Computed values

When KCu(SO<sub>4</sub>)<sub>2</sub> in No. 12 is calculated with r²SCAN shifted to the HSE06 gap, the refractive index at 589 nm (at 11° from c) is 1.62, the refractive index at 589 nm (at 41° from a) is 3.92 and the refractive index at 589 nm (along b) is 4.62.
When LaCoZn in C2/m is calculated with r2SCAN, the electrons per atom (filled shells, Zn 3d) is 9.9 and the band centre from the Fermi level (filled shells, Zn 3d) is -7.18 eV.
When CaYCuAg in No. 216 is calculated with r2SCAN, the interband ε2 (3 eV) is 5.1 and the interband ε2 (5 eV) is 5.6.
When BaAg2Zn in R3m is calculated with r2SCAN, the permittivity at 633 nm (ε1) is -9.5 and the permittivity at 633 nm (ε2) is 9.4.